At the SCAN level, Ta2MoGe2Si4 (space group C222) (remark: doubtful: it includes the strain energy of another functional's geometry) shows a formation enthalpy of -0.31 eV/atom.